DFT results

At the ωB97M-V/SMD//B3LYP-D4 with 12 explicit outer waters and a learned potential's vibrations level, the aqueous conversion of [Ba(NO3)(H2O)8]⁺ (bicapped square antiprismatic, singlet, ligand bound by 2 O) to [Ba(NO3)(H2O)7]⁺ (capped square antiprismatic, singlet, ligand bound by 2 O) (balanced by liquid water; ligand, in any protonation state: nitrate) (remark: not checked against measurements; unsure by about 10 kJ/mol) shows a Gibbs energy change under standard-state conditions at 25 °C of 0.0 kJ/mol.

According to LC-ωPBE-D3(BJ)/SMD//B3LYP-D4 with no outer waters, the aqueous conversion of [Ni(C3H3O4)(H2O)4]⁺ (octahedral, triplet, ligand bound by 2 carboxyl O, protonated at carboxyl O) to [Ni(C3H3O4)(H2O)5]⁺ (octahedral, triplet, ligand bound by 1 carboxyl O, protonated at carboxyl O) (balanced by liquid water; ligand, in any protonation state: malonate) (remark: not checked against measurements) has a Gibbs energy change under standard-state conditions at 25 °C of 4.2 kJ/mol.

According to LC-ωPBE-D3(BJ)/SMD//B3LYP-D4 with no outer waters, the aqueous conversion of [Cd(HO2)(H2O)5]⁺ (octahedral, singlet, ligand bound by 1 O, protonated at O) to [Cd(H2O2)(OH)(H2O)4]⁺ (octahedral, singlet, ligand bound by 1 OH, protonated at O and coordinated O) (balanced by liquid water; ligand, in any protonation state: peroxide) (remark: not checked against measurements; a structure keeps a stray imaginary mode) has a Gibbs energy change under standard-state conditions at 25 °C of -4.1 kJ/mol.

At the LC-ωPBE-D3(BJ)/SMD//B3LYP-D4 with no outer waters level, the aqueous conversion of [RuO2(H2O)4]²⁺ (octahedral, triplet) to [RuO(OH)2(H2O)3]²⁺ (octahedral, singlet) (balanced by liquid water) (remark: not checked against measurements) shows a Gibbs energy change under standard-state conditions at 25 °C of 30.6 kJ/mol.

According to ωB97M-V/SMD//B3LYP-D4 with 12 explicit outer waters and a learned potential's vibrations, the aqueous conversion of [BiCl2(OH)(H2O)2] (square pyramidal, singlet) to [BiCl2(OH)(H2O)3] (pentagonal pyramidal, singlet) (balanced by liquid water) (remark: not checked against measurements; unsure by about 10 kJ/mol) has a Gibbs energy change under standard-state conditions at 25 °C of 7.0 kJ/mol.

According to ωB97M-V/SMD//B3LYP-D4 with no outer waters, the aqueous conversion of [Fe(C2H3O2)2(H2O)4]⁺ (octahedral, sextet, ligand bound by 2 carboxyl O) to [Fe(C2H3O2)2(H2O)3]⁺ (octahedral, sextet, ligand bound by 3 carboxyl O) (balanced by liquid water; ligand, in any protonation state: acetate) (remark: not checked against measurements) has a Gibbs energy change under standard-state conditions at 25 °C of 1.7 kJ/mol.

According to LC-ωPBE-D3(BJ)/SMD//B3LYP-D4 with no outer waters, the aqueous conversion of [CaF(H2O)7]⁺ (dodecahedral, singlet) to [CaF(H2O)5]⁺ (octahedral, singlet) (balanced by liquid water) (remark: not checked against measurements) has a Gibbs energy change under standard-state conditions at 25 °C of -14.2 kJ/mol.

At the PBE0-D3(BJ)/SMD//B3LYP-D4 with no outer waters level, the aqueous conversion of [Co(C2H5O7P2)(H2O)4]⁻ (octahedral, quartet, ligand bound by 2 phosphoryl O, protonated at alcohol O and phosphoryl O) to [Co(C2H5O7P2)(H2O)3]⁻ (octahedral, quartet, ligand bound by 3 phosphoryl O, protonated at alcohol O and phosphoryl O) (balanced by liquid water; ligand, in any protonation state: 1-hydroxyethane-1,1-diphosphonate) (remark: not checked against measurements) shows a Gibbs energy change under standard-state conditions at 25 °C of 7.8 kJ/mol.